DFT results

Compound & Symmetry & Functional & Electron effective mass m* [m0] \\
\hline
MgY$_{2}$O$_{4}$ & Imma & r²SCAN & 0.44 \\